Calculated properties

At the r2SCAN with HSE06 band edges level, Si vacancy in SiC in P3m1 (site 1b at 1/3 2/3 0.2) shows an unpaired electron number in the q = +2 state of 0.00, an unpaired electron number in the q = +1 state of 1, an unpaired electron number in the q = 0 state of 0.00, an unpaired electron number in the q = -1 state of 3 and an unpaired electron number in the q = -2 state of 2.
At the r2SCAN meta-GGA level, the cobalt manganese oxide CoMn$_{4}$O$_{8}$ in C2/m, monoclinic shows a magnetization of 0.25 T and a spin polarisation P(E$_{F}$) of 100 %.
At the HSE06 hybrid DFT level, Pd diffusing interstitially in bulk 2H-moly disulfide (net charge 0) (remark: this method missed its lab check) shows a diffusion barrier in the (0 0 1) plane of 0.59 eV.
At the HSE06 hybrid DFT level, interstitial O in barite (barium sulphate) shows a charge-state transition level (+/2+) referenced to the VBM of 0.34 eV, a charge-state transition level (+/2+) under the CBM of 7.78 eV, a charge-state transition level (0/+) referenced to the VBM of 1.35 eV, a charge-state transition level (0/+) under the CBM of 6.77 eV, a charge-state transition level (−/0) referenced to the VBM of 3.26 eV and a charge-state transition level (−/0) under the CBM of 4.85 eV.
At the r2SCAN meta-GGA level, a (101)-oriented surface of calcium yttrium oxide CaY$_{2}$O$_{4}$ in Pnma, orthorhombic (O (out of YO) termination above O, Y (out of YO) and Ca) shows a surface relaxation Δz of the outer O atoms (relative to the slab center, outward positive) of 0.26 Å.
At the r2SCAN+rVV10 level, the (010) surface of Ba2GeP2 in P21/c (ending in Ge over 2 P) shows a surface relaxation Δz of the outer Ge atoms (relative to the slab center, outward positive) of 0.12 Å.
At the r2SCAN meta-GGA level, a (02-21)-oriented surface of Fe-Al compound Fe$_{3}$Al$_{13}$ in R3c, rhombohedral (Al termination above Fe) shows a WF of 4.4 eV.
According to r2SCAN with HSE06 band edges, N substituting for S in nowackiite (Zn$_{3}$Cu$_{6}$As$_{4}$S$_{12}$) (9b site (0.11, 0.36, 0.74), under growth conditions most favorable to the defect) has a defect formation energy at the valence band maximum (q = 0) of 2.92 eV and a defect formation energy at the valence band maximum (q = -1) of 2.99 eV.